First-principles data

| crystal | space group | system | method | remark | result |
|---|---|---|---|---|---|
| trigonal VTa2NbN4 | P3m1, trigonal | at the lattice parameters of ZrTa2NbN4 | rev-vdW-DF2 | - | magnetic moment 0.01 μB/atom |
| MgCdZn3O5 | R3m | - | SevenNet-l3i5+D3(BJ) (machine-learned potential) | - | volume 12.9 Å³/atom |
| monoclinic Cd2ZnSSe2 | Cm, monoclinic | +1% equibiaxial strain in (100) | HSE06@PBE | doubtful: the k-mesh, or the interpolation on it, may be too coarse | theoretical smallest direct gap 1.611 eV |
| cubic ordered Mo0.25W0.75 | Fm-3m, cubic | -2% equibiaxial strain in (001) | EAM (force field) | - | volume 15.5 Å³/atom |
| tetragonal aluminum phosphate | I-4, tetragonal | under uniaxial strain of +2.4% in the [110] direction | DFT (PBEsol) | - | lowest optical phonon at the zone centre (negative if imaginary) 102.6 cm⁻¹ |
| trigonal HfZrS2Se2 | P-3m1, trigonal | +1% equibiaxial strain in (0001) | LDA (VWN) | doubtful: the gap is so narrow that the bands may be crossed or inverted | theoretical band gap 0.11 eV |
| CuSn4 | Ccce | +2% biaxial strain in the (001) plane | RPBE | - | volume 26.4 Å³/atom |
| tetragonal RbBiRu2O6 | P4/mmm, tetragonal | - | MACE-MPA-0 (machine-learned potential) | - | bulk modulus 161 GPa |
| rock-salt LaAs | Fm-3m | +1% uniaxial strain along [110] | DFT (PBEsol) | - | lowest optical phonon at the zone centre (negative if imaginary) 124.9 cm⁻¹ |
| trigonal NbMo3C2N2 | P3m1, trigonal | +3.6% equibiaxial strain in (0001), other strain components zero | r2SCAN meta-GGA | - | density of states within about 0.2 eV of the Fermi level 0.303 states/eV per atom; energy relative to the unstrained cell 62.46 meV/atom; mean in-plane stress, positive in tension 24.11 GPa |
| TaNb3As2P2 | Cm | - | DFT (PBE) | - | lowest optical phonon at the zone centre (negative if imaginary) 127.0 cm⁻¹ |
| Ga3AlAs3Sb | Cm | - | MACE-MPA-0 (machine-learned potential) | - | shear modulus (Hill average) 29.36 GPa; Young's modulus (Hill average) 75.54 GPa |